Calculations on Na3Y3MoO8 in C2/m with hybrid DFT (HSE06) yield a computed direct band gap of 1.87 eV.
With r2SCAN+rVV10, we obtain for Rb5OIBr2 in Immm a ratio of bulk modulus to shear modulus of 2.07, a longitudinal wave speed c$_L$ of 2.67 km s⁻¹, a transverse sound velocity of 1.45 km s⁻¹, an average sound velocity of 1.62 km s⁻¹, a Θ$_D$ of 143 K and a theoretical minimum κ$_L$ of 0.27 W/mK.